Computed values

Task: estimate the r²SCAN on r²SCAN+rVV10 geometries result for an O atom (bonded to C; 2.9 Å above the adsorbate-free surface's top heavy atom; one of 2 alike) of intact adsorbed Mo(CO)6 on bare monoclinic HfO2(-111) (coverage 0.76 per nm²).
Answer: ground-state Bader charge of O -1.15 e, q_Bader(O) with the core hole (hole charge included) -0.69 e, adsorbate Bader electron gain in the core-hole state (overstates charge transfer) 0.14 and highest minus lowest initial-state O 1s core-level shift (CLS) among like atoms 0.12 eV

Q: What does r2SCAN give for a Zn atom (bonded to 4 O; 3.95 Å from the defect) at an O vacancy holding two H (charge 0; as two H on metals; the missing O was bonded to 1 In and 3 Zn; nearest metals Zn at 2.1 Å, Zn at 2.1 Å, Zn at 2.3 Å, In at 2.3 Å and Zn at 3.2 Å) in amorphous InZnO_x (In/Zn = 1/3) (remark: not checked against measurements; a learned potential made the glass; with the core hole its sign may differ)?
A: The initial-state ΔBE(Zn 1s) vs. the Zn mean in the defect-free film is 0.01 eV and the initial-state chemical shift of the Zn 1s XPS binding energy from the same atom's defect-free value is 0.18 eV.

Q: What does scalar-relativistic r²SCAN give for an isolated pair of neutral P and Pb atoms (lowest electronic state found, the interaction energy over the bare nuclei's repulsion) (remark: not checked against measurements; lacks spin-orbit coupling, which matters here)?
A: The screening function χ at an internuclear separation of 1.6 Å is 0.000877, the screening function χ at an internuclear separation of 1.8 Å is 0.000206, the screening function χ at an internuclear separation of 2 Å is -0.000135 and the screening function χ at an internuclear separation of 2.2 Å is -0.000279.

Q: What does PBE0-D3(BJ)/SMD//B3LYP-D4 give for Si-N bond breaking by H2O (aqueous, Si3N4 cluster model Si(NHSiH3)2(NH2)-NH2) (pure water, 3 explicit water molecules added, via the associative pathway) (remark: this method missed its lab check)?
A: The ΔG(separated reactants → reactant complex) at 25 °C is 7.4 kJ mol⁻¹, the free energy of the Si–O bond-forming transition state TS1 relative to the isolated reactants at 25 °C is 74.7 kJ mol⁻¹, the relative Gibbs energy of the intermediate adduct (25 °C, separated reactants taken as zero) is -7.7 kJ mol⁻¹, the free energy of the second transition state (Si–N bond breaking) relative to the isolated reactants at 25 °C is -2.5 kJ mol⁻¹ and the relative Gibbs energy of the post-reaction complex (25 °C, separated reactants as zero) is -42.7 kJ mol⁻¹.

Q: What does ωB97M-V//ωB97X-D3(BJ) give for the gas-phase dissociative ionization e⁻ + GaCl → Ga + Cl⁺ + 2 e⁻ (remark: not checked against measurements)?
A: The Eth (thermochemical, 0 K) is 17.74 eV.

Q: What does PBE0-D3(BJ)//ωB97X-D3(BJ) give for gaseous Ru(O)H2⁻ (doublet, anion of: dihydridooxoruthenium)?
A: The E_elec(S = 3/2) − E_elec(S = 1/2) is 0.32 eV.

Task: estimate the r2SCAN result for an H atom (neighbours Zn at 1.64 Å (which has 3 O), In at 2.02 Å (5 O), In at 2.43 Å (3 O); nearest O at 2.72 and 2.74 Å) at an O vacancy holding one H (charge -1; as H on metal; the missing O was bonded to 3 In and 1 Zn; nearest metals In at 1.9 Å, Zn at 2.3 Å, In at 2.3 Å, In at 2.5 Å and In at 3.7 Å) in amorphous oxide with a metal composition of In:Ga:Zn = 5:1:3 (remark: such values missed their lab check, which had only other elements; a learned potential made the glass; it may ionize in a larger cell; metals trap two of the electrons, and in HSE06 such forms are almost never as stable as charge +1).
Answer: quadrupolar coupling C_Q(²H) 0.040 MHz and quadrupolar asymmetry parameter ηQ 0.87

Task: estimate the r²SCAN + spin-orbit coupling + Boltzmann transport with a constant mean free path result for YNiIn2 in Cmcm (r2SCAN structure, axes a < c < b) (remark: the same calculation in r2SCAN missed its lab check).
Answer: weak-field ordinary Hall coefficient at 295 K with the magnetic field along the a axis 2.20 ×10⁻¹⁰ m³/C, ordinary RH at 295 K (H ∥ b, low-field limit, negative if electron-like) 5.49 ×10⁻¹⁰ m³/C, 295 K low-field ordinary Hall coefficient (B along c, electrons negative, holes positive) 3.17 ×10⁻¹⁰ m³/C and directionally averaged low-field Hall coefficient R0 at T = 295 K 3.62 ×10⁻¹⁰ m³/C

Task: estimate the r²SCAN ΔSCF result for Ge on La's site in hexagonal La2O3 in P-3m1 (charge -1, atom: O with 3 La at 2.30 to 2.34 Å, 3.2 Å from the defect) (remark: such values missed their lab check).
Answer: O 1s binding energy shift with respect to the corresponding site in the pristine bulk -0.56 eV, O 1s core-level binding energy shift relative to the average over O sites in the perfect crystal -0.43 eV, initial-state component of the oxygen 1s XPS chemical shift, referenced to the same crystallographic site in the defect-free host -0.45 eV and final-state relaxation contribution to the O 1s BE shift from the perfect-lattice value at the same site -0.11 eV

Task: estimate the ωB97M-V/C-PCM//B3LYP-D4 result for Si–N bond cleavage by aqueous HF2⁻ in the silicon nitride cluster model Si(NH2)F2-NH2 (associative attack at 1 molar etchant, with 3 more water molecules included explicitly) (remark: this method missed its lab check).
Answer: Gibbs free energy of the third intermediate (adduct) relative to the separated reactants at 25 °C -45.8 kJ mol⁻¹, ΔG(isolated reactants → Si–N cleavage TS4) at 25 °C -22.4 kJ mol⁻¹ and relative Gibbs energy of the post-reaction complex (25 °C, separated reactants as zero) -97.6 kJ mol⁻¹

Task: estimate the transition-state theory on optB88-vdW//r²SCAN+rVV10 result for C6H6 adsorbed on bare W(110) (1.13 nm² cell) (remark: not checked against measurements).
Answer: Arrhenius activation energy Ea,des for desorption of the intact molecule, T = 250 °C 2.26 eV, lg(k_des/s⁻¹), molecular desorption, T = 150 °C -9.6, lg(k_des/s⁻¹), molecular desorption, T = 250 °C -4.4, lg(k_des/s⁻¹), molecular desorption, T = 350 °C -1.0 and lg(k_des/s⁻¹), molecular desorption, T = 450 °C 1.5

Q: What does ωB97M-V/SMD//B3LYP-D4 give for the third transition state in the aqueous cleavage of the Si-H bond of Si(OH)3-H by OH⁻ (3 further explicit waters, etchant at 1 mol/L, associative path; at this point: H transfer)?
A: The intrinsic atomic orbital partial charge on the central silicon atom is 1.90 e and the intrinsic atomic orbital (IAO) charge of the departing hydrogen is -0.41 e.